Simulation summary

| Compound | Symmetry | Theory | Result |
|---|---|---|---|
| B10RhTh2 | Pbam | r2SCAN | mean Bader basin volume V_Bader of Th 19.5 Å³; mean Bader basin volume V_Bader of Rh 15.5 Å³; mean Bader basin volume V_Bader of B 8.3 Å³ |
| Ca2Ga3MgPt2 | Cm | r2SCAN | mean Bader basin volume V_Bader of Ca 14.0 Å³; mean Bader basin volume V_Bader of Mg 8.0 Å³; mean Bader basin volume V_Bader of Pt 30.2 Å³; mean Bader basin volume V_Bader of Ga 21.0 Å³ |
| Cu2Ga3Y2 | C2/m | r2SCAN | mean Bader basin volume V_Bader of Y 16.1 Å³; mean Bader basin volume V_Bader of Cu 18.1 Å³; mean Bader basin volume V_Bader of Ga 19.4 Å³ |
| GdAu2(SO4)4 | C2/m | r2SCAN | mean Bader basin volume V_Bader of Gd 14.7 Å³; mean Bader basin volume V_Bader of Au 20.2 Å³; mean Bader basin volume V_Bader of S 3.5 Å³; mean Bader basin volume V_Bader of O 14.6 Å³ |
| Ce4O12Pu3 | P-1 | r²SCAN+U | mean Bader basin volume V_Bader of Ce 17.3 Å³; mean Bader basin volume V_Bader of Pu 17.3 Å³; mean Bader basin volume V_Bader of O 14.5 Å³ |
| CoLa4Pt | C2/c | r2SCAN | mean Bader basin volume V_Bader of La 27.8 Å³; mean Bader basin volume V_Bader of Co 29.0 Å³; mean Bader basin volume V_Bader of Pt 38.1 Å³ |
| Au2Mn2Pd3 | C2/m | r2SCAN | mean Bader basin volume V_Bader of Mn 11.1 Å³; mean Bader basin volume V_Bader of Pd 16.3 Å³; mean Bader basin volume V_Bader of Au 19.2 Å³ |
| GaGe3Ni2 | C2221 | r2SCAN | mean Bader basin volume V_Bader of Ni 12.4 Å³; mean Bader basin volume V_Bader of Ga 13.8 Å³; mean Bader basin volume V_Bader of Ge 16.1 Å³ |
| KMo2O8Y | Pbcn | r2SCAN | mean Bader basin volume V_Bader of K 20.6 Å³; mean Bader basin volume V_Bader of Y 12.0 Å³; mean Bader basin volume V_Bader of Mo 10.0 Å³; mean Bader basin volume V_Bader of O 15.9 Å³ |
| Ca2Ga4SnZn3 | P-4m2 | r2SCAN | mean Bader basin volume V_Bader of Ca 14.8 Å³; mean Bader basin volume V_Bader of Zn 18.9 Å³; mean Bader basin volume V_Bader of Ga 21.9 Å³; mean Bader basin volume V_Bader of Sn 26.1 Å³ |
| C19H38O7 | P1 | r²SCAN+rVV10 | mean Bader basin volume V_Bader of C 7.2 Å³; mean Bader basin volume V_Bader of H 5.1 Å³; mean Bader basin volume V_Bader of O 16.9 Å³ |
| Ag5Au2Zn | Pbam | r2SCAN | mean Bader basin volume V_Bader of Ag 16.4 Å³; mean Bader basin volume V_Bader of Au 20.1 Å³; mean Bader basin volume V_Bader of Zn 12.8 Å³ |
| Cu3Ag | R-3m | r2SCAN | mean Bader basin volume V_Bader of Cu 12.4 Å³; mean Bader basin volume V_Bader of Ag 15.2 Å³ |
| Ag5Cl2F3 | C2/m | r2SCAN | mean Bader basin volume V_Bader of Ag 18.0 Å³; mean Bader basin volume V_Bader of Cl 22.5 Å³; mean Bader basin volume V_Bader of F 12.4 Å³ |
| Br5Rb2U | Pnma | r²SCAN+U | mean Bader basin volume V_Bader of Rb 28.6 Å³; mean Bader basin volume V_Bader of U 22.9 Å³; mean Bader basin volume V_Bader of Br 40.5 Å³ |
| BiGaO3 | R3c | r2SCAN | mean Bader basin volume V_Bader of Bi 17.4 Å³; mean Bader basin volume V_Bader of Ga 7.1 Å³; mean Bader basin volume V_Bader of O 12.0 Å³ |
| Ga4MnNi3Y2 | P-4m2 | r2SCAN | mean Bader basin volume V_Bader of Y 15.4 Å³; mean Bader basin volume V_Bader of Mn 14.8 Å³; mean Bader basin volume V_Bader of Ni 16.8 Å³; mean Bader basin volume V_Bader of Ga 17.4 Å³ |
| La4PtRu2 | Cc | r2SCAN | mean Bader basin volume V_Bader of La 23.5 Å³; mean Bader basin volume V_Bader of Ru 29.5 Å³; mean Bader basin volume V_Bader of Pt 31.5 Å³ |
| Ag3Cl8HgNa3 | R-3m | r2SCAN | mean Bader basin volume V_Bader of Na 9.2 Å³; mean Bader basin volume V_Bader of Ag 19.7 Å³; mean Bader basin volume V_Bader of Hg 19.4 Å³; mean Bader basin volume V_Bader of Cl 29.8 Å³ |
| Te5Tl5U | P-1 | r²SCAN+rVV10 | mean Bader basin volume V_Bader of Tl 35.1 Å³; mean Bader basin volume V_Bader of U 23.0 Å³; mean Bader basin volume V_Bader of Te 41.2 Å³ |
| NaPuBe2H8 | P-3 | r2SCAN | mean Bader basin volume V_Bader of Na 10.4 Å³; mean Bader basin volume V_Bader of Pu 19.4 Å³; mean Bader basin volume V_Bader of Be 2.1 Å³; mean Bader basin volume V_Bader of H 11.3 Å³ |
| Ga4Ir3PtSr2 | P-4m2 | r2SCAN | mean Bader basin volume V_Bader of Sr 17.2 Å³; mean Bader basin volume V_Bader of Ir 25.5 Å³; mean Bader basin volume V_Bader of Pt 22.9 Å³; mean Bader basin volume V_Bader of Ga 14.2 Å³ |
| La4O4BrCl3 | P4mm | r2SCAN | mean Bader basin volume V_Bader of La 19.2 Å³; mean Bader basin volume V_Bader of O 12.9 Å³; mean Bader basin volume V_Bader of Br 31.7 Å³; mean Bader basin volume V_Bader of Cl 27.3 Å³ |
| C12H14O4S3 | P-1 | r²SCAN+rVV10 | mean Bader basin volume V_Bader of C 10.2 Å³; mean Bader basin volume V_Bader of H 6.3 Å³; mean Bader basin volume V_Bader of O 17.7 Å³; mean Bader basin volume V_Bader of S 13.0 Å³ |
| Pd3TiZn | C2/c | r2SCAN | mean Bader basin volume V_Bader of Ti 9.6 Å³; mean Bader basin volume V_Bader of Pd 17.2 Å³; mean Bader basin volume V_Bader of Zn 12.0 Å³ |
| AgInMgSn | Cm | r2SCAN | mean Bader basin volume V_Bader of Mg 7.7 Å³; mean Bader basin volume V_Bader of Ag 26.5 Å³; mean Bader basin volume V_Bader of In 28.6 Å³; mean Bader basin volume V_Bader of Sn 33.3 Å³ |
| Al6Fe6Zr | Immm | r2SCAN | mean Bader basin volume V_Bader of Zr 14.8 Å³; mean Bader basin volume V_Bader of Fe 17.0 Å³; mean Bader basin volume V_Bader of Al 10.2 Å³ |
| EuGe2Na4Te6 | C2 | r²SCAN+rVV10 | mean Bader basin volume V_Bader of Na 10.4 Å³; mean Bader basin volume V_Bader of Eu 22.4 Å³; mean Bader basin volume V_Bader of Ge 19.7 Å³; mean Bader basin volume V_Bader of Te 50.5 Å³ |
| S7Sr3Th | Imm2 | r²SCAN+rVV10 | mean Bader basin volume V_Bader of Sr 18.9 Å³; mean Bader basin volume V_Bader of Th 19.6 Å³; mean Bader basin volume V_Bader of S 29.2 Å³ |
| Nd7O5(SeO3)4Cl3 | P-1 | r2SCAN | mean Bader basin volume V_Bader of Nd 16.7 Å³; mean Bader basin volume V_Bader of Se 15.5 Å³; mean Bader basin volume V_Bader of Cl 31.3 Å³; mean Bader basin volume V_Bader of O 14.3 Å³ |
| O6ReSr2Yb | Fm-3m | r2SCAN | mean Bader basin volume V_Bader of Sr 17.4 Å³; mean Bader basin volume V_Bader of Yb 11.7 Å³; mean Bader basin volume V_Bader of Re 9.6 Å³; mean Bader basin volume V_Bader of O 13.7 Å³ |
| C12H13Cl3O | P21 | r²SCAN+rVV10 | mean Bader basin volume V_Bader of C 9.5 Å³; mean Bader basin volume V_Bader of H 6.4 Å³; mean Bader basin volume V_Bader of O 16.7 Å³; mean Bader basin volume V_Bader of Cl 29.0 Å³ |